First-principles data

With r²SCAN+rVV10 with HSE06 band edges, we obtain for the cubic SrF2 (110)/PbFCl-type NdOCl (001) interface (remark: 4f levels left out) an E_v(film) - E_v(substrate) of -0.999 eV and an E_c(film) - E_c(substrate) of 2.13 eV.
Calculations on the cubic LiCl (100)/rhombohedral Sr3P2O8 (01-12) interface with r²SCAN+rVV10 with HSE06 band edges yield an E_v(film) - E_v(substrate) of -0.118 eV and an E_c(film) - E_c(substrate) of 0.241 eV.
Calculations on the rock-salt KF (100)/rhombohedral LiRhO2 (10-14) interface, fit 2 with r²SCAN+rVV10 with HSE06 band edges yield an E_v(film) - E_v(substrate) of -3.67 eV and an E_c(film) - E_c(substrate) of 1.35 eV.
Calculations on the cubic RbF (100)/hexagonal InN (10-10) interface with r²SCAN+rVV10 with HSE06 band edges yield an E_v(film) - E_v(substrate) of -3.81 eV and an E_c(film) - E_c(substrate) of 3.25 eV.
Calculations on the cubic ZnS (110)/fluorite ThO2 (110) interface with r²SCAN+rVV10 with HSE06 band edges yield an E_v(film) - E_v(substrate) of 1.69 eV and an E_c(film) - E_c(substrate) of -0.940 eV.
With r²SCAN+rVV10 with HSE06 band edges, we obtain for the matlockite-type PbBrF (001)/rhombohedral KHoS2 (10-14) interface (remark: 4f levels left out) an E_v(film) - E_v(substrate) of -1.38 eV and an E_c(film) - E_c(substrate) of -1.30 eV.
With r²SCAN+rVV10 with HSE06 band edges, we obtain for the rhombohedral AlF3 (11-20)/SiO2 (100) [P4_12_12] interface, fit 3 an E_v(film) - E_v(substrate) of -4.01 eV and an E_c(film) - E_c(substrate) of -0.819 eV.
Calculations on the rock-salt LiF (100)/orthorhombic AlO2H (100) interface with r²SCAN+rVV10 with HSE06 band edges yield an E_v(film) - E_v(substrate) of -1.25 eV and an E_c(film) - E_c(substrate) of 2.75 eV.